Crystal; Space group; System; Method; Result
Ag2ZnF5; Cmcm; (010) surface, 10.8 Å film; r2SCAN meta-GGA; "average nearest-neighbor distance 2.052 Å; extent of the slab's atomic coordinates along the surface normal 9.189 Å; minimum nearest-neighbour distance 1.900 Å"
Ca2Rh(101); I4/mcm; 11.5 Å slab; r2SCAN meta-GGA; "average nearest-neighbor distance 2.836 Å; extent of the slab's atomic coordinates along the surface normal 10.08 Å; minimum nearest-neighbour distance 2.687 Å"
Pb2HgO2Cl2; C2/m; (010) surface, 7.8 Å film; r2SCAN meta-GGA; "average nearest-neighbor distance 2.360 Å; extent of the slab's atomic coordinates along the surface normal 5.818 Å; minimum nearest-neighbour distance 2.017 Å"
chalcopyrite silver indium selenide(110); -; 8.6 Å slab; r2SCAN meta-GGA; "average nearest-neighbor distance 2.565 Å; extent of the slab's atomic coordinates along the surface normal 7.501 Å; minimum nearest-neighbour distance 2.496 Å"
Rh5CoAl4(110); P4/mmm; 4.2 Å slab; DFT (PBEsol); "average nearest-neighbor distance 2.517 Å; extent of the slab's atomic coordinates along the surface normal 2.184 Å; minimum nearest-neighbour distance 2.481 Å"
Ta2RuAl3; P63/mmc; (10-10) surface, 4.4 Å film; r2SCAN meta-GGA; "average nearest-neighbor distance 2.492 Å; extent of the slab's atomic coordinates along the surface normal 2.927 Å; minimum nearest-neighbour distance 2.475 Å"
TaNiSi(10-11); R-3m; 9.9 Å slab; r2SCAN meta-GGA; "average nearest-neighbor distance 2.370 Å; extent of the slab's atomic coordinates along the surface normal 8.850 Å; minimum nearest-neighbour distance 2.315 Å"
ScInTe3; Cmc2_1; 2D sheet, 1-layer; r²SCAN+rVV10; "average nearest-neighbor distance 2.805 Å; thickness d from the bottommost to the topmost atom 8.334 Å; lattice parameter a 4.274 Å; lattice parameter b 7.079 Å"